Computed values

| compound | case | method | remark | distance from adsorbate I to the bonded surface Ge atom [Å] | height h above the top non-H atom of the adsorbate-free slab [Å] |
|---|---|---|---|---|---|
| clean (100) surface of germanium with p(2×2) ordering of buckled dimers | I atom (bonded to Ge of the surface; one of 2 alike) of reacted SiI4 (split into I2Si (on Ge) and 2 × I (on Ge)), coverage 0.78 per nm² | r²SCAN+rVV10 | other products may be lower | 2.59 | 1.8 |